crystal & space group & theory & result \\
\hline
tetragonal AuGa5Te8 & P-42m & PET-OMat-S (machine-learned potential) & G_VRH 15.51 GPa; E_Hill 39.19 GPa; C11 41.02 GPa; C12 23.16 GPa; C13 19.01 GPa; C33 43.95 GPa \\
trigonal ordered SbSeBr0.75Cl0.25 & P3m1 & HSE06+D3 & density 4.987 g/cm^3; ⟨dNN⟩ 2.820 Å; lattice parameter a 8.011 Å; c-axis lattice parameter 6.459 Å; average distance between Cl and its 3 nearest neighbours 2.855 Å; average distance between Br and its 3 nearest neighbours 2.989 Å \\
orthorhombic Ru2Ti3Al & Amm2 & PET-OMat-S (machine-learned potential) & E_form -0.56 eV/atom \\
tetragonal Cs2Sr2PBi & P4mm & r²SCAN+D3(BJ) & orientationally averaged electronic relative permittivity εr,∞ 5.739; directionally averaged long-wavelength refractive index 2.396 \\